According to r²SCAN, Y3Ir7Ga2 (R-3m) has a C_abs/V of a small sphere in water (400–700 nm) of 13 μm²/μm³ and a C_abs/V of a small sphere in water (700–1350 nm) of 3.2 μm²/μm³.

According to HSE, Mg5Sn2Si2 (Cmce, orthorhombic) has a calculated band gap including spin-orbit coupling of 0.00 eV.

At the r²SCAN level, FeCo6Ga5 (Cmmm, orthorhombic) shows a G-modulus of 94.3 GPa, a tensile modulus of 241 GPa, a negative ratio of transverse to axial strain of 0.28, a density of 9.01 g/cc, an incompressibility K of 181 GPa and a universal elastic anisotropy index of 0.77.

According to r²SCAN, MgZr2Pd2 (P4/mbm, tetragonal) has a Fermi-level density of states of 0.57 per eV per atom.